DFT results

Within r2SCAN, a Se_Br center in K2PdBr4 (P4/mmm) (1-in-16 replacement) is found to have a net spin moment of the cell of 1 μB and a largest spin moment on one atom of 0.346 μB.

The (10-10) surface of 4H-SiC (P63mc) (10.7 Å film, hydrogen-capped) was studied in RPBE+D3 (remark: doubtful: it includes the strain energy of another functional's geometry), where its surface energy relative to the bulk and H2 molecules equals 0.210 J/m².